Computed values

* Fe2As (space group P4/nmm): PBE (remark: in its own antiferromagnetic order) magnetic moment 0.00 μB per atom